According to r²SCAN+rVV10, a-SiAlBON (25.3 at.% Si, 9.7 at.% Al, 2.2 at.% B, 51.5 at.% O and 11.3 at.% N) (remark: a learned potential made the glass) has a harmonic lattice specific heat CV at 500 K of 0.991 J/g·K and a harmonic lattice specific heat CV at 600 K of 1.06 J/g·K.
According to r²SCAN+rVV10, amorphous zirconium titanium aluminum oxide (Zr₀.₅₆Ti₀.₂₃Al₀.₂₁O₁.₈₉₅) (remark: a learned potential made the glass) has a harmonic lattice specific heat CV at 500 K of 0.647 J/g·K and a harmonic lattice specific heat CV at 600 K of 0.672 J/g·K.